## CH3C(CH3)N* on Si-terminated NiSi2(111)
rev-vdW-DF2 results
d_min(N–Si), adsorbate N to surface Si: 1.71 angstrom
adsorbate C–C bond length: 1.50 angstrom
r(C–N) within the adsorbate: 1.28 angstrom